When Ca2Pd4ZnSb3 in P-4m2 is calculated with DFT-r2SCAN, the worst-axis ρ0λ is 24.4 ×10⁻¹⁶ Ω m².
When Cs2MoBr4Cl2 in C2/m is calculated with r²SCAN+U+rVV10, the magnetization M is 0.0 Bohr magnetons per atom.
When CuSn(BO3)2 in P-1 is calculated with DFT-r2SCAN, the nearest-neighbour bond length d(B–O) is 1.36 angstrom, the nearest-neighbour bond length d(Cu–O) is 2.00 angstrom and the nearest-neighbour bond length d(Sn–O) is 2.02 angstrom.
We ran r²SCAN + SOC on TlHgICl2 in P2_1/m and found that its valence-band spin splitting Δv is 0.00 meV, its spin-splitting parameter α of the valence band is 0.00 eV Å, its conduction-band spin splitting is 0.00 meV and its CB spin-splitting coefficient α is 0.00 eV Å.
When Na3BiPu2S6 in C2/m is calculated with DFT-r2SCAN, the electron effective mass along the a axis is 9.4 m₀ and the electron effective mass along [010] is 22 m₀.
When LaPtCu4 in F-43m is calculated with DFT-r2SCAN, the atomic volume is 15 A^3/atom.
We ran DFT-r2SCAN on WMo3 in Cm and found that its W 5d projected DOS at the Fermi level (states/eV per W atom) is 0.34 and its Mo 4d projected DOS at the Fermi level (states/eV per Mo atom) is 0.44.
We ran DFT-HSE06 on C18H20CuN6O8 in P-1 and found that its calculated minimum direct band gap is 3.83 eV.
We ran r²SCAN+rVV10 on Li3VSe2S2 in Cmm2 and found that its ΔE_hull is 75 meV atom⁻¹, its cohesive energy is 3.82 eV atom⁻¹ and its theoretical density is 2.29 g/cm^3.
When C18H16N2O2 in P-1 is calculated with r²SCAN+rVV10, the C 2p electron count per atom (filled states) is 2.8, the occupied C 2p band centre relative to the VBM is -5.18 eV, the H 1s electron count per atom (filled states) is 0.7, the occupied H 1s band centre relative to the VBM is -6.33 eV, the O 2p electron count per atom (filled states) is 4.7 and the occupied O 2p band centre relative to the VBM is -4.69 eV.
When the 119Sn Mössbauer spectrum of BaCo2Sn4O11 in C2/c is calculated with DFT-r2SCAN, the site-averaged isomer shift δIS (CaSnO3 or SnO2 reference) is 0.22 mm/s.
We ran DFT-r2SCAN on MgCrVS4 in Imma and found that its μ_Cr is 2.82 μB and its μ_V is 1.76 μB.
We ran DFT-r2SCAN on Ag2InAl in C2/m and found that its real part of the dielectric constant at a wavelength of 633 nm is -17 and its imaginary part of the dielectric function at 633 nm is 17.
When SrMgCuGa2 in Imm2 is calculated with DFT-r2SCAN, the K0 is 56 GPa.
When K3Ag2CdCl9 in P-3m1 is calculated with r²SCAN+rVV10, the Drude plasma frequency is 1.72 eV, the rms band velocity at the Fermi level is 3.67 ×10⁵ m/s, the interconnect figure of merit ρλ is 66.5 ×10⁻¹⁶ Ω m², the smallest intraband plasma frequency is 1.46 eV, the ħω_p (max) is 1.84 eV and the ρ × λ (best axis) is 59.5 ×10⁻¹⁶ Ω m².
When Zr4AuAlN2 in P-6m2 is calculated with DFT-r2SCAN, the magnitude of e²qQ/h at the N site is 0.217 MHz and the N NQR frequency ν_NQR (highest line) is 0.163 MHz.